Compound	Case	Functional	Remark	log₁₀[k∞(100 °C)/(cm³ molec⁻¹ s⁻¹)]	log₁₀[k∞(200 °C)/(cm³ molec⁻¹ s⁻¹)]	log₁₀[k∞(300 °C)/(cm³ molec⁻¹ s⁻¹)]	log₁₀[k∞(400 °C)/(cm³ molec⁻¹ s⁻¹)]
gas-phase formation of SiH(CH3)3 and BH2Cl from SiCl(CH3)3 and BH3 via ligand exchange	-	transition-state theory with Eckart tunneling on PBE0-D3(BJ)//ωB97X-D3(BJ)	not checked against measurements	-18.4	-17.4	-16.6	-16.1
the gas-phase silylation MoH2Cp2 + Si2H6 → MoH(SiH3)Cp2 + SiH4	-	transition-state theory with Eckart tunneling on PW6B95-D3(BJ)//ωB97X-D3(BJ)	not checked against measurements; a lower saddle may exist	-37.3	-32.4	-29.2	-27.0
the gas-phase silylation ZrF4 + SiH4 → Zr(SiH3)F3 + HF	-	transition-state theory with Eckart tunneling on CCSD(T)//ωB97X-D3(BJ)	not checked against measurements; its basis overbinds saddles with such heavy atoms, so the barrier is probably too low	-41.2	-35.0	-30.9	-28.0
gas-phase abstraction pathway from SiH2Cl2 + H to SiH2Cl + HCl	-	transition-state theory with Eckart tunneling on r2SCAN-D4//ωB97X-D3(BJ)	part of the path wasn't followed, so the barrier may be higher	-15.2	-14.1	-13.4	-12.9
the gas-phase protolysis NbCl5 + N2H4 → Nb(NH2NH)Cl4 + HCl	-	transition-state theory with Eckart tunneling on CCSD(T)//ωB97X-D3(BJ)	the same calculation in ωB97M-V missed its lab check on rates; overstated, as the saddle lies below the reactants; its basis overbinds saddles with such heavy atoms, so the barrier is probably too low	-13.7	-14.1	-14.3	-14.4
gas-phase reaction HCl + cyclo[OSiH2OSiH2OSiH2OSiH2] → HOSiH2OSiH2OSiH2OSiH2Cl	second reactant: a molecular model of a siloxane ring of four Si; surface modeled: silica	transition-state theory with Eckart tunneling on CCSD(T)//ωB97X-D3(BJ)	not checked against measurements; part of the path wasn't followed, so the barrier may be higher	-26.5	-23.6	-21.8	-20.4
gas-phase reaction MoOF4 + cyclo[OSiH2OSiH2] → MoO(OSiH2OSiH2F)F3	second reactant: a molecular model of a siloxane ring of two Si; surface modeled: silica	transition-state theory with Eckart tunneling on ωB97M-V//ωB97X-D3(BJ)	not checked against measurements; overstated, as the saddle lies below the reactants	-10.6	-11.4	-11.9	-12.2
gas-phase reaction RuO4 + Si(OH)(CH3)(OSiH3)2 → RuO3(OSi(CH3)(OSiH3)2)(OH)	second reactant: a molecular model of a silanol beside a methyl; surface modeled: a low-k organosilicate	transition-state theory with Eckart tunneling on PW6B95-D3(BJ)//ωB97X-D3(BJ)	not checked against measurements	-31.2	-27.9	-25.7	-24.1
gas-phase ligand exchange Ru(C2H5)Cp(CO)2 + AlH3 → RuHCp(CO)2 + AlH2(C2H5)	-	transition-state theory with Eckart tunneling on ωB97M-V//ωB97X-D3(BJ)	not checked against measurements	-28.0	-25.0	-23.0	-21.6
gas-phase reaction SiCl(CH3)3 + SiH(OSiH3)3 → SiH(CH3)3 + SiCl(OSiH3)3	second reactant: a molecular model of a hydride; surface modeled: silica	transition-state theory with Eckart tunneling on PBE0-D3(BJ)//ωB97X-D3(BJ)	not checked against measurements	-38.8	-34.0	-30.8	-28.5
gas-phase formation of IrClF5 and Al(CH3)2F from IrF6 and Al(CH3)2Cl via ligand exchange	-	transition-state theory with Eckart tunneling on r2SCAN-D4//ωB97X-D3(BJ)	not checked against measurements; in ωB97M-V at 300 °C it's limited by collisions, so only an upper bound; overstated, as the saddle lies below the reactants; the pair may be trapped as a complex; strong spin-orbit coupling is left out	-9.6	-9.7	-10.0	-10.3
the gas-phase abstraction Pt(CH3)2(cod) + H → Pt(CH2)(CH3)(cod) + H2	cod: 1,5-cyclooctadiene	transition-state theory with Eckart tunneling on PBE0-D3(BJ)//ωB97X-D3(BJ)	not checked against measurements	-12.0	-11.8	-11.6	-11.4
gas-phase oxidative-addition pathway from Co(CH2CHCH2)(CO)2 + H2 to CoH2(CH2CHCH2)(CO)2	-	transition-state theory with Eckart tunneling on r2SCAN-D4//ωB97X-D3(BJ)	the same calculation in ωB97M-V missed its lab check on rates; may be far slower at low pressure	-14.8	-14.3	-13.9	-13.6
silylation channel of the gas-phase TiCl4 + Si2H6 reaction leading to Ti(SiH3)Cl3 + SiH3Cl	-	transition-state theory with Eckart tunneling on PW6B95-D3(BJ)//ωB97X-D3(BJ)	not checked against measurements	-35.9	-31.3	-28.2	-26.0
gas-phase reaction Hf(CH3)2Cp2 + cyclo[OSiH2OSiH2OSiH2] → Hf(OSiH2OSiH2OSiH2(cyclo[CHCHCHCHCH]))(CH3)2Cp	second reactant: a molecular model of a siloxane ring of three Si; surface modeled: silica	transition-state theory with Eckart tunneling on ωB97M-V//ωB97X-D3(BJ)	not checked against measurements; another of the model's groups binds in the highest saddle, which may lie too low	-39.0	-34.1	-30.9	-28.6
gas-phase reaction SiCl3(CH2CH2CH3) + SiF(OSiH3)3 → SiFCl2(CH2CH2CH3) + SiCl(OSiH3)3	second reactant: a molecular model of a fluoride; surface modeled: silica	transition-state theory with Eckart tunneling on PW6B95-D3(BJ)//ωB97X-D3(BJ)	not checked against measurements	-39.1	-34.4	-31.2	-29.0